Computed values

r2SCAN meta-GGA predicts that TiCuIn (P63/mmc) has a volume-normalized absorption cross-section of a small spherical particle in water, averaged over λ = 400–700 nm of 17.4 μm² per μm³. r²SCAN+rVV10 predicts that RhPt3Sb8 (P2/m) has a V/N of 23.2 Å³/atom. r²SCAN+rVV10 gives InBaAs (#129) a V/N of 34.5 Å³/atom. r²SCANh gives Sn₂TiO₆ (#136) a computed band gap of 3.22 eV.